With r2SCAN+rVV10, we obtain for a freestanding (110)-oriented Hf0.5Zr0.5O2 thin film 8 cation layers thick, cut from the ferroelectric orthorhombic Pca2_1 phase ([001] polar axis, Hf and Zr on alternating atomic planes, NH3 adsorbed on both surfaces at 3 per 37 Å² each) (remark: the same calculation in HSE06 missed its lab check; some molecules are loosely bound and turn easily; sensitive to the arrangement of H; the k-mesh can miss a band edge) an ionization energy from the bulk VBM averaged over both surfaces of 5.43 eV.
Calculations on a free-standing (101) film of 3 cation layers cut from tetragonal (P42/nmc) HfO2 (indexed on a 3.6 × 3.6 × 5.2 Å cell, bare) with HSE06 on r2SCAN+rVV10 geometries (remark: not checked against measurements; the k-mesh can miss a band edge) yield an ionisation potential averaged over the two faces of 7.86 eV, an EA (average of both surfaces) of 1.88 eV and a calculated VBM–CBM gap (counting any surface states) of 5.98 eV.
With r2SCAN+rVV10, we obtain for a freestanding (001)-oriented ZrO2 thin film 3 cation layers thick, cut from the ferroelectric orthorhombic Pca2_1 phase (bulk P ∥ c, clean slab, +/− faces set by P as cut) (remark: not checked against measurements; the film left that phase as it relaxed, and what it became depends on the search; the k-mesh can miss a band edge) a surface ionization energy at the positive end of the polarization of 7.45 eV, an ionization potential (IP) of the negative polar face of 7.46 eV, an E_vac − E_CBM at the positive polar face of 3.21 eV, an electron affinity χ of the negatively poled surface of 3.22 eV and a calculated VBM–CBM gap (counting any surface states) of 4.24 eV.